Calculated properties

- Ar at the Σ17 (530)/[001] STGB of body-centered cubic Mo, 0.87 nm² per solute atom: RPBE (remark: only its sign in r2SCAN was checked against measurements) change in Griffith work of interfacial separation per solute atom (Rice-Wang, negative if embrittling), solute kept at the site where cleavage finds it -5.11 eV
- Ta impurity at the fcc-Cu Σ13(320)[001] STGB, 0.69 nm² per solute atom: DFT (r2SCAN) (remark: only its sign was checked against measurements) Rice-Wang strengthening energy per solute atom (positive = strengthening, negative = embrittling), solute in its most stable site on either fracture surface 0.42 eV, segregation-induced change in ideal work of fracture per unit area, solute at its most stable site on either fracture surface 0.10 J/m^2